| compound | space group | case | functional | ionisation energy [eV] |
|---|---|---|---|---|
| (11-20)-oriented CuPt-type GaAs0.5Sb0.5 surface | - | 8.3 Å film | PBEsol | 4.8 |
| AlBAs2 | R3m | (11-20) surface, 9.3 Å film | PBE | 4.9 |